Simulation summary

reaction Ru(acac)3(g) + 3/2 CH3CH(CH3)OH(g) → Ru(s) + 3/2 CH3C(CH3)O(g) + 6 C2H4(g) + 3 CO2(g), acac: acetylacetonate; ωB97M-V with measured sublimation enthalpies (remark: this method missed its lab check); Δ_rH(298 K): 3.01 eV
bare Cu(111) slab, reaction Ru(EtCp)2 → C14H17Ru* + H* (by C-H scission; Ru(EtCp)2 = bis(ethylcyclopentadienyl)ruthenium) at a full inhibitor layer of iodoethane (bound by EtI → C2H5* + I*; 2.7 per nm²), 1.48 nm² cell, gas at 10 Pa; transition-state theory on r2SCAN+rVV10 (remark: not checked against measurements; with estimated vibrations); Arrhenius activation energy of the reaction from the adsorbed state at 250 °C: 1.55 eV; log10 of the prefactor of the reaction from the adsorbed state in s⁻¹ at 250 °C: 13.9; log10(k/s⁻¹) from the adsorbed state at 250 °C: -1.1; log10(k_−1/s⁻¹) for the reverse step at 250 °C: 10.0; log10 of the reactive sticking coefficient at 250 °C: -13.4
substrate-free ZrO2 film with a thickness of 6 cation layers, cut parallel to the (001) plane of the polar Pca21 crystal, polar axis c, with 3 H2O taken up on each face and 1 × (H⁺ taken off on the positive face and H⁺ added on the negative face) per 27 Å² cell; r2SCAN+rVV10 (remark: not checked against measurements); surface energy σ (mean of both faces, relative to the crystal and free H2O at 0 K): -0.57 J/m^2; energy with respect to the bulk monoclinic (P21/c) phase and isolated H2O at 0 K: -123.9 meV per cation; bulk energy of the parent phase with respect to monoclinic P21/c bulk: 34.8 meV per cation
amorphous SiO2 surface with a free OH density of 1.4 nm⁻², one impact of a neutral 25 eV Ar atom, incident along the normal, on a line that passes 0.34 Å from O 0.6 Å below the top and 1.46 Å from Si 1.2 Å below the top, slab at 0 K, depths below the host's highest atom, negative above it; r2SCAN molecular dynamics (remark: the total energy wasn't well conserved; one trajectory, not a mean; a learned potential made the glass); kinetic energy (KE) of the bombarding particle after 49.4 fs: 2.65 eV; kinetic energy (KE) of the bombarding particle after 67.4 fs: 2.69 eV; kinetic energy (KE) of the bombarding particle after 100.4 fs: 3.17 eV; kinetic energy (KE) of the bombarding particle after 148.4 fs: 2.46 eV; kinetic energy (KE) of the bombarding particle after 262.4 fs: 0.58 eV; kinetic energy (KE) of the bombarding particle after 329.9 fs: 0.69 eV